First-principles data

Crystal & Symmetry & Case & Functional & Remark & Energy of formation [eV/atom] \\
\hline
rhombohedral ScIn$_2$Se$_4$ & R$\bar{3}$m, #166 & - & optB88-vdW & doubtful: it includes the strain energy of another functional's geometry & -0.93 \\
tetragonal carbon dioxide & P4$_2$/mnm, #136 & P42/mnm starting geometry & MACE-MPA-0 (machine-learned potential) & doubtful: it includes the strain energy of another functional's geometry & -1.50 \\
trigonal CdZnSe$_2$ & P3m1, #156 & - & DFT (PBEsol) & - & -0.58 \\
monoclinic MnAu$_6$Zn & C2/m, #12 & - & MACE-MPA-0 (machine-learned potential) & - & -0.11 \\